DFT results

crystal & space group & case & method & remark & result \\
\hline
Be2Ta3Si(113) slab & Cmcm & - & DFT (r2SCAN) & - & work function 4.68 eV \\
Ga2Se5 & C2 & - & r2SCAN+rVV10 & - & volume 25.2 Å³ per atom \\
La2Cs2Te3 & R-3m & - & vdW-DF-cx & - & magnetic moment 0.00 μB per atom \\
Pd2SiSe4 & I4/m & - & rev-vdW-DF2 & - & formation energy -0.36 eV per atom \\
Zn29PtTe24S6 & C2 & - & HSEsol & - & density 5.70 g/cm³; energy above competing phases 64 meV/atom \\
SnScBiO6 & Pnc2 & - & r2SCAN+rVV10 & - & density 7.06 g/cm³; energy above competing phases 27 meV/atom; cohesive energy 5.15 eV/atom \\
RhCuAl2 & Cmme & (111) surface & r2SCAN+rVV10 & - & work function 4.43 eV \\
orthorhombic lanthanum rhodium oxide & - & - & derived from HSE06, and from the study of doping limits (r2SCAN, against HSE06's band edges) & - & span between the two doping limits 3.05 eV \\
Ni4NbAs2 & P42/mnm & - & DFT (r2SCAN) & - & formation energy -0.34 eV per atom \\
Hf2Si (dihafnium silicide) & I4/mcm & oxygen interstitial (O_i) & DFT (r2SCAN) & - & binding energy of one added O atom 4.21 eV; volume that one added O atom takes up 8.2 Å³; change of the cell's net moment with one O atom added 0.00 μB \\
Co4MnGe6(213) slab & I-42m & - & DFT (r2SCAN) & - & surface energy 1.45 J/m² \\
Nb2Ti7N9(01-18) slab & R-3m & - & DFT (r2SCAN) & - & work function 3.30 eV \\
SrRh3O6 & C2/m & - & DFT (r2SCAN) & - & bulk modulus 97 GPa \\
Na5WSbSe8 & C2 & (010) surface & DFT (r2SCAN) & - & surface energy 0.14 J/m² \\
Al12Ir2Ni9CoLa12 & Pm & - & r2SCAN+rVV10 & - & volume 20.9 Å³ per atom \\
PrCaSrSbO6(-112) slab & P-1 & - & DFT (r2SCAN) & 4f levels left out & ionization energy 5.50 eV \\